Simulation summary

Compound, Symmetry, Case, Theory, Remark, Result
RuLaSrBaO6, #146, "-4.5% biaxial strain in the (0001) plane, other dimensions held", GGA-PBE, -, net magnetization 0.3 Bohr magnetons per atom
VOF (vanadium(III) oxyfluoride), #14, -, DFT-LDA, -, net magnetization 0.7 Bohr magnetons per atom
ordered Sn0.25Ge0.75, #164, +0.8% biaxial strain in the (0001) plane, HSE, "doubtful: the step to a band edge, which was taken from another method's bands, may not hold here", theoretical band gap Eg 0.0 eV
ordered InP0.4Sb0.6, #44, -1% uniaxial strain along [010], GGA-PBEsol, -, mean atomic volume 30 Å^3/atom